First-principles data

HSE06 hybrid DFT gives the (110) surface plane of Ni-Zn-Al compound Ni4ZnAl3 (space group P4/mmm) (10.1 Å thick film) (remark: doubtful: it includes the strain energy of another functional's geometry) a surface energy of 1.72 J/m2.

DFT (PBEsol) predicts that the (010) surface of PbGe2F6 (space group C2/m) (10.4 Å film) has a surface energy of 0.04 J/m2.

r2SCAN meta-GGA gives the (110) surface plane of titanium tantalum niobium carbide (TiTa2NbC4) (space group P4mm) (4.4 Å thick film) a surface energy of 1.86 J/m2.

PET-MAD-S 1.6 (machine-learned potential) predicts that the (010) surface plane of calcium gold germanide (Ca2AuGe2) (space group C2/m) (6.6 Å thick film) has a surface energy of 1.07 J/m2.

vdW-DF-C09 predicts that the (100) surface of NaO (space group Immm) (12.5 Å film) has a surface energy of 0.83 J/m2.

r2SCAN meta-GGA gives the (010) surface plane of calcium iron molybdenum oxide (Ca2FeMoO6) (space group P2_1/c) (8.3 Å thick film) (remark: doubtful: it includes the strain energy of another functional's geometry) a surface energy of 1.26 J/m2.

DFT (PBEsol) gives the (010) surface plane of Ga2In2N3As (space group Cm) (5.1 Å thick film) a surface energy of 0.84 J/m2.

MACE-MPA-0 (machine-learned potential) predicts that the (110) surface plane of Y-Co-Pd compound Y4CoPd (space group C2/c) (12.7 Å thick film) has a surface energy of 0.68 J/m2.